{"compound": "Cs3O(NO2)", "space_group": "I4cm", "method": "r2SCAN shifted to the HSE06 gap", "calculated absorption onset relative to the band gap [eV]": 0.03, "threshold energy for direct absorption of 10 per micrometer [eV]": 1.41, "absorption coefficient at 589 nm from direct transitions [per μm]": 3.2, "η_max of an ideal 0.5 μm thick solar cell (direct transitions only) [%]": 24.6}
{"compound": "SrMg", "space_group": "C2/m", "method": "r2SCAN meta-GGA", "reflectivity for light of wavelength 450 nm [%]": 59, "reflectivity for light of wavelength 550 nm [%]": 62, "reflectivity for light of wavelength 633 nm [%]": 70, "reflectivity for light of wavelength 650 nm [%]": 70}
{"compound": "La2Pd5Zn", "space_group": "I4mm", "method": "r2SCAN meta-GGA", "cell volume per atom [A^3/atom]": 20.2}
{"compound": "TiPdZn", "space_group": "Ama2", "method": "r2SCAN meta-GGA", "cell volume per atom [A^3/atom]": 14.9}
{"compound": "CsTlMn2Br6", "space_group": "C2/c", "method": "r2SCAN+U+rVV10", "cell volume per atom [A^3/atom]": 35.2}
{"compound": "AuIn3O6", "space_group": "P-1", "method": "r2SCAN meta-GGA", "hole effective mass at 10° from the normal to the ac plane [m₀]": 0.78, "effective mass of holes at an angle of 9° to [10−1] [m₀]": 2.6, "effective hole mass along a direction 21° from the a axis [m₀]": 5.0}
{"compound": "BaZnCr2O8", "space_group": "R-3", "method": "r2SCAN meta-GGA", "mean Bader charge on barium atoms [e]": 1.69, "mean Bader charge on zinc atoms [e]": 1.49, "mean Bader charge on chromium atoms [e]": 2.17, "mean Bader charge on oxygen atoms [e]": -0.94}
{"compound": "C3H16N2O8P2", "space_group": "C2/c", "method": "r2SCAN+rVV10", "average electron effective mass [m₀]": 0.79}
{"compound": "Zr3AgGa3", "space_group": "C2/m", "method": "r2SCAN meta-GGA", "formation enthalpy [eV per atom]": -0.54}
{"compound": "GdRuO3 perovskite", "method": "r2SCAN meta-GGA", "cell volume per atom [A^3/atom]": 11.7}
{"compound": "Y5Te5S2", "space_group": "C2/m", "method": "r2SCAN+rVV10", "calculated E_gap [eV]": 0.00}
{"compound": "Ac3Al2MoO9", "space_group": "P-3m1", "method": "r2SCAN+U shifted to the HSE06 gap", "long-wavelength refractive index": 2.13, "high-frequency dielectric constant": 4.54, "refractive index at 589 nm": 2.18, "birefringence in the long-wavelength limit": 0.005, "double refraction for 589 nm light": 0.007, "Abbe value": 33}
{"compound": "ordered CeOBr0.75Cl0.25", "space_group": "Amm2", "method": "r2SCAN+rVV10", "E_hull [meV atom⁻¹]": 4, "E_coh [eV per atom]": 6.16, "volumetric mass density [g/cm3]": 6.17}
{"compound": "Tl2LaCeS4", "space_group": "P2/m", "method": "HSE06 hybrid DFT", "calculated E_gap [eV]": 2.53}
{"compound": "Ta7Mo", "space_group": "C2/m", "method": "r2SCAN meta-GGA", "Drude plasma energy ħΩ_p [eV]": 6.43, "√⟨v_F²⟩ [×10⁵ m/s]": 5.27, "product of resistivity and mean free path [×10⁻¹⁶ Ω m²]": 6.65, "ω_p,min [eV]": 5.46, "maximum Drude plasma frequency [eV]": 7.60, "ρ_0λ along the best axis [×10⁻¹⁶ Ω m²]": 4.75}
{"compound": "RbCa(CO3)F", "space_group": "P-62m", "method": "r2SCAN meta-GGA", "magnitude of the Ca quadrupole coupling constant [MHz]": 1.84, "highest Ca NQR frequency [MHz]": 0.388, "fluorine electric field gradient (V_zz) [×10²¹ V/m²]": 0.70, "EFG asymmetry parameter η at the F site": 0.77}
{"compound": "AgZn4Ga5", "space_group": "C2/m", "method": "r2SCAN meta-GGA", "interband ε_2 at 3 eV": 8.7, "interband ε_2 at 5 eV": 2.1}
{"compound": "NaSn2", "space_group": "C2/m", "method": "r2SCAN meta-GGA", "pressure coefficient of the band gap dE_g/dP [meV/GPa]": -56.3, "calculated band-gap deformation potential dE_g/d ln V [eV]": 1.65, "calculated slope of the minimum direct gap vs. ln(V/V_0) [eV]": -0.91, "bulk modulus of elasticity [GPa]": 29.4}
{"compound": "ZrRhB4", "space_group": "Pbam", "method": "r2SCAN meta-GGA", "interband ε_2 at 3 eV": 14, "interband ε_2 at 5 eV": 9.1}
{"compound": "Ti4NiZn", "space_group": "P4/mmm", "method": "r2SCAN meta-GGA", "first-neighbor distance r(Ti–Ni) [angstrom]": 2.61, "first-neighbor distance r(Ti–Zn) [angstrom]": 2.75}
{"compound": "Ta3Nb2B6", "space_group": "Cmmm", "method": "r2SCAN meta-GGA", "Drude plasma energy ħΩ_p [eV]": 5.10, "√⟨v_F²⟩ [×10⁵ m/s]": 6.75, "product of resistivity and mean free path [×10⁻¹⁶ Ω m²]": 13.2, "ω_p,min [eV]": 4.84, "maximum Drude plasma frequency [eV]": 5.33, "ρ_0λ along the best axis [×10⁻¹⁶ Ω m²]": 12.2}
{"compound": "Na3Pm2AcSe6", "space_group": "C2/m", "method": "r2SCAN+rVV10 shifted to the HSE06 gap", "index of refraction at 589 nm for light polarized perpendicular to the ab-plane": 2.40, "refractive index at 589 nm for light polarized along b": 2.56, "n_a(589 nm)": 2.56}
{"compound": "ErAgW2O8", "space_group": "C2/m", "method": "r2SCAN meta-GGA", "first-neighbor distance r(W–O) [angstrom]": 1.77, "first-neighbor distance r(Er–O) [angstrom]": 2.27, "first-neighbor distance r(Ag–O) [angstrom]": 2.32}
{"compound": "FeRhGa2", "space_group": "P4/mmm", "method": "r2SCAN meta-GGA", "cell volume per atom [A^3/atom]": 13.2}
{"compound": "Fr2ZnF6", "space_group": "Fm-3m", "method": "HSE06 hybrid DFT", "maximum absolute local magnetic moment on Zn (atomic-sphere integration) [μB]": 0.42, "maximum absolute local magnetic moment on F (atomic-sphere integration) [μB]": 0.26}
{"compound": "K2Zn3F8", "space_group": "C2/m", "method": "HSE06 hybrid DFT", "calculated minimum direct band gap [eV]": 6.90, "calculated band gap with SOC [eV]": 6.68}
{"compound": "Au7In2Ga2", "space_group": "C2/m", "method": "r2SCAN meta-GGA", "formation enthalpy [eV per atom]": -0.17}
{"compound": "Ca2La3Pd2", "space_group": "C2/m", "method": "r2SCAN meta-GGA", "elastic stiffness C46 [GPa]": -0.9}
{"compound": "NpO2(IO3)", "space_group": "Pna2_1", "system": "237Np nuclear gamma resonance (NGR) spectrum", "method": "r2SCAN meta-GGA", "δ_IS (Np, rel. to NpAl2) [mm/s]": -24}
{"compound": "BaHgNpBr6", "space_group": "P312", "method": "r2SCAN+rVV10 shifted to the HSE06 gap", "calculated absorption onset relative to the band gap [eV]": 0.15, "threshold energy for direct absorption of 10 per micrometer [eV]": 1.36, "absorption coefficient at 589 nm from direct transitions [per μm]": 0.32, "η_max of an ideal 0.5 μm thick solar cell (direct transitions only) [%]": 15.6}
{"compound": "Nb5RhIr4", "space_group": "P4/mmm", "method": "r2SCAN meta-GGA", "interband ε_2 at 0.5 eV": 45, "interband ε_2 at 0.75 eV": 27, "interband ε_2 at 1 eV": 17, "interband ε_2 at 1.25 eV": 9.3, "interband ε_2 at 1.5 eV": 9.5, "interband ε_2 at 2 eV": 27}
{"compound": "ScTi2O5", "space_group": "Cc", "method": "r2SCAN+U", "average electron effective mass [m₀]": 6.10}